{"compound": "thermal ALD of TaN on N-terminated ε-TaN(101̄1) from TaCl₅, then (CH₃)₂NNH₂", "system": "doses: 10 Pa for 2 s then 100 Pa for 10 s, with 5 s purges", "method": "a mean-field microkinetic model on optB88-vdW//rev-vdW-DF2 (worse than guessing on published processes)", "remark": "this model missed its lab check; the model lacks some of a nitride's states, so a lack of growth may be false; saturation is unsure, as dense layers rebuild the surface; no growth of TaN; that may be false, as this functional puts deposition too far uphill", "net N growth per cycle (100 °C) [atoms/nm²]": 0.00, "net Ta growth per cycle (100 °C) [atoms/nm²]": 0.00}
{"compound": "the gas-phase insertion MoOCl3 + SiF2 → MoO(SiClF2)Cl2", "method": "r²SCAN-D4//ωB97X-D3(BJ)", "remark": "the same calculation in ωB97M-V missed its lab check on activation energies", "transition-state enthalpy at 298 K (relative to the separated reactants, doublet path, step 2 of 2) [kJ/mol]": -126.1}